Calculated properties

Crystal & Space group & Method & Result \\
\hline
orthorhombic Ga$_2$PbS$_4$ & Fddd, no. 70 & r2SCAN meta-GGA & hole mass (along c) 0.59 m_e; hole mass (along b) 1.4 m_e; hole mass (along a) 2.4 m_e \\
monoclinic PbLi$_2$O$_3$ & C2/c, no. 15 & r2SCAN meta-GGA & hole mass (at 8° from c) 1.9 m_e; hole mass (at 8° from the normal to the bc plane) 3.5 m_e; hole mass (along b) 4.6 m_e \\